{"formula": "SnMoSe4", "sg": "P-6m2", "case": "I substituting for Se (next to 3 Mo), 1 in 16", "xc": "LDA", "average DOS within approximately ±0.4 eV of the Fermi level [states/eV per atom]": 0.365}